gaseous ZrCl2I, name: dichloroiodozirconium by r2SCAN-D4//ωB97X-D3(BJ) (remark: not checked against measurements; probably a little low, as the bonds to iodine come out too short) => vertical electron affinity 1.25 eV
clean Ru(0001), reaction CCTBA → C12H9Co2O6* + H* (by C-H scission; CCTBA = dicobalt hexacarbonyl tert-butylacetylene), supercell area of 1.01 nm² by optB88-vdW//r2SCAN+rVV10 (remark: r2SCAN+rVV10 missed its lab check on barriers) => transition-state energy (relative to the separated reactants) -5.57 eV
Si, nitrogen interstitial (N_{i}), most stable configuration on the diffusion path by r2SCAN (remark: this method missed its lab check) => relaxation volume (charge -1, Fermi level at the valence band top) 10.3 Å³, relaxation volume (charge -1, Fermi level at the conduction band bottom) 13.1 Å³
amorphous Ga2O3, H atom (neighbours Ga at 1.65 Å (which has 5 O), Ga at 1.81 Å (3 O); nearest O at 2.45 and 2.54 Å) at an O vacancy holding one H (charge 0; as H on metal; the missing O was bonded to 3 Ga; nearest metals Ga at 1.7 Å, Ga at 1.8 Å, Ga at 1.9 Å, Ga at 3.3 Å and Ga at 3.3 Å) by r2SCAN (remark: not checked against measurements; a learned potential made the glass; this form is never the stable one in HSE06) => isotropic ¹H hyperfine coupling 103 MHz, principal ¹H hyperfine value (smallest in size) 94.0 MHz, principal ¹H hyperfine value (middle in size) 98.0 MHz, principal ¹H hyperfine value (largest in size) 116 MHz
adsorbate-free Si(001)-2×1 with one Sb atom on the nearest crystallographically similar top site not bonded to the site, reaction BH3(g) → BH2* + H* (dissociative adsorption) at the two atoms of one dimer (bare Si and bare Si), surface supercell of 2.36 nm² by rev-vdW-DF2//r2SCAN+rVV10 (remark: r2SCAN+rVV10 missed its lab check on barriers) => activation barrier (from the adsorbed state) 0.06 eV, transition-state energy (relative to the separated reactants) -1.92 eV, reverse barrier 0.05 eV
methylated amorphous SiO2 with 2.8 × 10¹⁴ Si-CH3/cm² and 1.4 × 10¹⁴ OH/cm² (SiOCH model), reaction O-H* + Si3H8 → O-SiH(SiH3)2* + H2, supercell area of 1.45 nm² by ωB97M-V//r2SCAN+rVV10 (remark: not checked against measurements; one patch of a glass that a learned potential made; the slab may have a lower form) => reaction energy (from the separated reactants to the adsorbed products) -1.08 eV, reaction energy (from the separated reactants to the separated products) -1.02 eV, desorption energy of the gaseous product 0.07 eV
Si32C16O48H32 model of organosilicate glass (SiCOH) in which one bridge in four is CH2, reaction Si-O + HF → Si-F + H-O of one molecule with one Si-O bond, single site chosen for a low-energy transition state: bond length 1.62 Å, Si under attack with 3 O and 1 C neighbors, departing O with 2 Si neighbors and a bond angle of 127° by PBE0-D3(BJ) on r2SCAN+rVV10 geometries (remark: the glass is a bond-switching model) => calculated gap of the cell at Γ (before the molecule comes) 7.13 eV, calculated gap of the cell at Γ (with the molecule beside it, before it reacts) 7.20 eV
ScSi in #63, (021) facet, outer planes as cut: Si/Si/Sc/Sc at depths of 0.0/0.5/1.6/1.8 Å, axes: 4.0 × 9.9 × 3.7 Å by RPBE//rev-vdW-DF2 (remark: not checked against measurements) => surface energy (at mid-range chemical potentials) 1.88 J/m²
dissociative electron attachment to gas-phase SF5Cl yielding SF4Cl⁻ + F by r2SCAN-D4//ωB97X-D3(BJ) (remark: not checked against measurements) => thermochemical threshold energy at 0 K -0.44 eV
low-density amorphous InGaZnO4 (5.24 g/cm³), O atom (neighbours Ga at 1.85 Å (which has 4 O), Zn at 1.94 Å (4 O), In at 2.15 Å (4 O); 2.47 Å from the defect) at an O vacancy (charge +2; the missing O was bonded to 1 In, 1 Ga and 1 Zn; nearest metals In at 2.3 Å, Zn at 2.4 Å, Ga at 2.8 Å, In at 3.1 Å and Ga at 3.4 Å) by LAK ΔSCF on r2SCAN geometries (remark: not checked against measurements; a learned potential made the glass; without the cell's charged background, about 0.2 eV higher per unit of positive charge) => core-level O 1s binding-energy shift (relative to its element's mean in the defect-free film) 0.90 eV
aqueous conversion of [ZrCl(OH)2(H2O)3]⁺ (distorted octahedral, singlet) to [ZrCl(OH)2(H2O)5]⁺ (dodecahedral, singlet), stoichiometry completed with H₂O(l) by PBE0-D3(BJ)/SMD//B3LYP-D4 with no outer waters (remark: not checked against measurements) => standard Gibbs energy change at 25 °C 37.4 kJ/mol
the gas-phase dissociation TiCl(OMe)2 → TiCl(OMe) + OCH3 by B2GP-PLYP-D3(BJ)//ωB97X-D3(BJ) (remark: not checked against measurements) => bond dissociation energy at 0 K 4.65 eV